Computed values

| Crystal | Symmetry | Functional | Energy of formation [eV per atom] |
|---|---|---|---|
| YB2C2 | P4/mbm, no. 127 | PET-MAD-S 1.6 (machine-learned potential) | -0.6 |
| ordered CdSe0.25S0.75 | P-43m, no. 215 | PBE | -0.6 |